compound; symmetry; system; theory; remark; surface energy [J/m²]
HgZnSSe(110) slab; P2221, #17; 8.1 Å film; PBEsol; -; 0.26
Au2AgZn4(0001) slab; R-3m, #166; 20.7 Å film; r²SCAN; -; 0.91
Sc2Pt2Ga(100) slab; Immm, #71; 8.5 Å film; r²SCAN; -; 1.60
Cs5CuBi2(11-20) slab; R-3m, #166; 9.7 Å film; HSE06; -; 0.24
Heusler TaNi2Al(110) slab; -; 12.6 Å film; SevenNet-l3i5 (machine-learned potential); -; 1.70
Pd3AuSb8; R-3; (0001) surface, 7.5 Å film; mBEEF; doubtful: it includes the strain energy of another functional's geometry; 0.90
Co2Ni; I4/mmm; (110) surface, 6.9 Å film; PBEsol; -; 2.85
Ti2AgAl3(11-20) slab; P3m1, #156; 8.7 Å film; HSE06; doubtful: it includes the strain energy of another functional's geometry; 1.42